loss of NH3 from NiCl2(NH3) to give NiCl2 in the gas phase by PBE0-D3(BJ)//ωB97X-D3(BJ) (remark: not checked against measurements) => bond dissociation energy at 0 K 1.20 eV
pair of neutral N and In atoms in vacuum, lowest-energy state found, with respect to the isolated atoms by scalar-relativistic Hartree-Fock (remark: not checked against measurements) => interaction energy (0.45 Å apart) 969.7 eV, interaction energy (0.5 Å apart) 718.7 eV, interaction energy (0.6 Å apart) 399.7 eV, interaction energy (0.7 Å apart) 231.5 eV, interaction energy (0.8 Å apart) 140.4 eV, interaction energy (0.9 Å apart) 88.10 eV
a free-standing (100) film of 6 cation layers cut from polar orthorhombic (Pca21) ZrO2, polar axis c, with 1 HCl taken up on each face per 26 Å² cell by HSE06 on r²SCAN+rVV10 geometries (remark: this method missed its lab check; sensitive to the arrangement of H; the k-mesh can miss a band edge) => ionisation energy (from the bulk band edge, mean of both faces) 9.19 eV
a-SiO2 with 4.1 Si-CH3 groups/nm², etch step (*O)3Si(CH3) + H2O(g) → (*O)2Si(CH3)(OH) + *OH (H2O breaking the Si-O back bond), scission of the 1.62 Å bond at the Si with starting bonds Si-O 1.62, 1.64, 1.67 Å and Si-C 1.85 Å, in-plane cell area 1.45 nm² by transition-state theory on rev-vdW-DF2//r²SCAN+rVV10 (remark: r2SCAN+rVV10 missed its lab check on barriers; may include the release of crowding strain; one patch of a glass that a learned potential made; one site of one small amorphous model) => log10 of the rate of crossing the barrier in s⁻¹ (from the gas at 1 Torr, per free site, 25 °C) -15.4, log10 of the rate of crossing the barrier in s⁻¹ (from the gas at 1 Torr, per free site, 250 °C) -7.9, log10 of the rate of crossing the barrier in s⁻¹ (from the gas at 1 Torr, per free site, 600 °C) -3.8, log10 of the rate constant of crossing the barrier in s⁻¹ (from the adsorbed state, 25 °C) -11.0, log10 of the rate constant of crossing the barrier in s⁻¹ (from the adsorbed state, 250 °C) -1.6, log10 of the rate constant of crossing the barrier in s⁻¹ (from the adsorbed state, 600 °C) 3.3
amorphous InGaZnO4 (cooled at 3 K/ps), O atom (bonded to 1 Ga and 3 Zn; 2.51 Å from the defect) at interstitial H (charge -1; as H on metal; nearest metals Zn at 1.6 Å, Zn at 1.9 Å, In at 2.5 Å, Zn at 2.7 Å and In at 2.8 Å) by HSE06 on r²SCAN geometries (remark: such values missed their lab check; a learned potential made the glass; usually not the lowest form at this charge; includes a lasting rearrangement of the glass) => quadrupole coupling C_Q of ¹⁷O 2.04 MHz
Au substitutional at the Mo site of freestanding single-layer 2H-MoS2 by rev-vdW-DF2 (remark: such values missed their lab check) => transition level above valence band (+2/+1) -0.53 eV, transition level below conduction band (+2/+1) 2.25 eV, transition level relative to the vacuum level (+2/+1) -6.69 eV, transition level above valence band (+1/0) 0.29 eV, transition level below conduction band (+1/0) 1.44 eV, transition level relative to the vacuum level (+1/0) -5.87 eV
GeSi3 (space group P-4m2), Cd on Ge's site, an ordered alloy by HSE06 (remark: a charge may not be stable; may be too deep; this method missed its lab check) => transition level above valence band (-1/-2) 0.72 eV, transition level below conduction band (-1/-2) 0.21 eV
molybdenum mononitride (MoN) (space group #62), aluminum diffusion by exchange with a vacancy, Mo-site substitution plus Mo vacancy, b < c < a cell convention by PBEsol on r²SCAN geometries (remark: not checked against measurements; the perfect host can distort, which makes this less sure; a structure wasn't relaxed in its final electronic state) => solute-vacancy binding energy (positive if they attract) 0.44 eV
gas-phase reaction SiMe2(NH2)2 → SiMe2(NH2) + NH2 by CCSD(T)//PBE0-D3(BJ) (remark: not checked against measurements) => bond dissociation enthalpy at 298 K 456.7 kJ/mol
gaseous As(CF3), name: (trifluoromethyl)arsenic by ωB97M-V//ωB97X-D3(BJ) (remark: not checked against measurements) => vertical ionization energy 9.89 eV, adiabatic ionization energy (the cation is rearranged) 8.55 eV, vertical electron affinity 1.64 eV, adiabatic electron affinity 1.77 eV, anion vertical detachment energy 1.86 eV
surface reaction CH3NH2_ads → CH3_ads + NH2_ads at the Al-terminated (001) surface of θ-CuAl2 by rev-vdW-DF2 (remark: not checked against measurements) => reaction energy (each species adsorbed separately) -0.98 eV
4H-SiC (space group P63mc), Cl on C's site, 4H polytype, charge +3, on the C site with 4 Si at 1.89 Å by r²SCAN => Bader charge of Si (mean over 3 atoms 2.3 Å from the defect's centre) 2.70 e, Bader charge of Si (one atom 2.4 Å from the defect's centre) 2.71 e, Bader charge of C (mean over 9 atoms 3.1 Å from the defect's centre) -2.73 e, Bader charge of C (mean over 3 atoms 3.2 Å from the defect's centre) -2.72 e, Bader charge of Si (one atom 3.2 Å from the defect's centre) 2.74 e
unsupported 6-cation-layer Hf0.5Zr0.5O2 (100) slab cleaved from the antipolar Pbca phase, Miller indices referred to a 10.0 × 5.2 × 5.1 Å cell, alternating Hf and Zr planes, 1 H2O adsorbed per 27 Å² cell on each surface by r²SCAN+rVV10 (remark: not checked against measurements) => spacing between cation layers 1 and 2 (counted from the surface, mean of both faces) 2.302 Å, spacing between cation layers 2 and 3 (counted from the surface, mean of both faces) 2.698 Å, spacing between cation layers 3 and 4 (counted from the surface, mean of both faces) 2.305 Å
amorphous indium zinc oxide with an atomic In:Zn ratio of 1:3, O atom (neighbours Zn at 2.05 Å (which has 4 O), Zn at 2.05 Å (4 O), Zn at 2.13 Å (3 O), In at 2.16 Å (5 O); 1.91 Å from the defect) at an O vacancy (charge 0; the missing O was bonded to 1 In and 3 Zn; nearest metals Zn at 1.4 Å, Zn at 1.8 Å, In at 2.0 Å, Zn at 2.5 Å and Zn at 3.1 Å), broadening = 1 eV, energy calibrated to expt. ZnO peak by r²SCAN with a full core hole (remark: such values missed their lab check; a learned potential made the glass; the structure isn't a minimum in HSE06) => onset of the O K-edge absorption (where the cross-section reaches 0.25 Mb) 531.05 eV, centroid of the O K-edge absorption (over 528 to 548 eV) 538.23 eV, peak energy of the O K-edge absorption (1st of 2 peaks) 535.1 eV, peak energy of the O K-edge absorption (2nd of 2 peaks) 546.2 eV
rutile TiO2 supercell (16 formula units) with 1 Mg substituting for Ti and 2 F for O, space group C2/m, lowest-energy configuration sampled, fully relaxed at zero pressure by r²SCAN+rVV10 (remark: not checked against measurements) => share of O in the valence band edge 0.97, share of Ti in the conduction band edge 0.96
self-trapped holes (peroxide, charge state +2) in amorphous In-Ga-O (In:Ga = 3:1), within a few Å of an O site at the valence band maximum, originally coordinated to three In atoms at 2.01, 2.09 and 2.11 Å, Fermi level at the CBM, referenced to the defect-free film by r²SCAN (remark: a learned potential made the glass; not checked against measurements, and a related check on crystals missed; one site in one model) => formation energy (charge +2) 2.16 eV
amorphous TiO2 surface with OH groups at a density of 4.1 nm⁻², following the adsorption step Ru(DMBD)(CO)3 → Ru(DMBD)(CO)2* + CO, H2 adsorbed, supercell area 1.46 nm², p_gas = 10 Pa by transition-state theory on rev-vdW-DF2//r²SCAN+rVV10 (remark: not checked against measurements; one patch of a glass that a learned potential made) => log10 of the equilibrium fractional coverage by the intact molecule, ignoring reactions (250 °C) -7.4
(2×1) phase of H-covered Si(001), band of the Ge-H stretch of GeH2 bonded to two Si (the lower in wavenumber of 2 such; one mode per cell) at the reacting site before the step H* + H* → H2(g) (with both atoms from the first of two neighbouring top atoms that aren't dimerised (SiH-H and GeH-H); each site atom also has an outer H), 2.4 nm² per periodic cell by PBEsol (remark: not checked against measurements; rough, from few k-points) => infrared intensity (per cell, summed over both in-plane directions) 190 km/mol
gallium nitride (GaN), V_Ga-Al_Ga pair, charge -1, spin 1, about C1 symmetry, nucleus: Ga with 4 N at 1.92 to 1.95 Å, 1.93 Å from the atom with the most spin by HSE06 (remark: the isotropic part lacks core polarization) => isotropic ⁶⁹Ga hyperfine coupling a -48.0 MHz, axial ⁶⁹Ga hyperfine coupling b (A∥ = a + 2b) 1.47 MHz
H-WSTe/WSe2 van der Waals bilayer (AbA BaB, upper layer ordered S-W-Te from the interface), anion positions in capital letters, lowest plane first, strained to remove the lattice mismatch by LDA (remark: not checked against measurements) => interlayer spacing between the facing atomic planes 2.991 Å, electrostatic potential step (vacuum above minus below) 1314.9 mV, interlayer shear mode of rigid layers 16.0 cm-1, interlayer breathing mode of rigid layers 28.2 cm-1
N dangling bond bonded to three Ga, close to the interface of Si3N4 on polar Al0.25Ga0.75N faces, 0.9 Å into the Al0.25Ga0.75N from interface 2, the N face, (000-1), of Al0.25Ga0.75N against Si3N4, total charge 0, reaction: N• + H2 → N-H + H by HSE06 (remark: one path at one site in one model; the released atom ends up bonded, not free; not checked against measurements) => reverse barrier 1.18 eV
dissociation of adsorbed SiBr2N(CH3)2 into adsorbed N(CH3)2 and SiBr2 on Si-terminated C49 TiSi2(021) (lattice parameters a < c < b) by r²SCAN+rVV10//rev-vdW-DF2 (remark: not checked against measurements) => reaction energy (each species adsorbed separately) -0.50 eV
monoclinic HfO2(-111) ALD starting surface with 2.3 terminal hydroxyls and 2.3 bridging hydroxyls (OH) per nm², reaction Mo(CO)6 → Mo(CO)5* + CO (neutral ligand's displacement), in-plane supercell area 1.31 nm² by r²SCAN+rVV10 (remark: not checked against measurements) => reaction energy (from the separated reactants to the separated products) -0.13 eV, reaction energy (from the separated reactants to the adsorbed products, before desorption) -0.59 eV, desorption energy of the gaseous product 0.46 eV
rutile germanium dioxide, W_Ge, ground-state structure at each charge state q by r²SCAN (remark: one charge would lose its carrier to a band; not checked against measurements) => transition level above valence band (+1/0) 2.61 eV, pressure coefficient of the transition level's height above the valence band (+1/0) 9 meV/GPa, pressure coefficient of the transition level's depth below the conduction band (+1/0) 43 meV/GPa